Calculations on the recoil ejection of SiH from the surface of 4H-SiC(0001), with one H on each top Si atom (kick along the outward normal to the group SiH as a whole, which has 3 Si-C bonds to the surface and whose Si lies 1.49 Å below the highest atom, 0.98 nm² cell at 0 K, one trajectory after a recoil of 13.21 eV) with r²SCAN molecular dynamics yield a Δz(SiH, t = 100.53 fs) of 3.52 Å, a Δz(SiH, t = 124.87 fs) of 4.01 Å and a Δz(SiH, t = 150.03 fs) of 4.50 Å.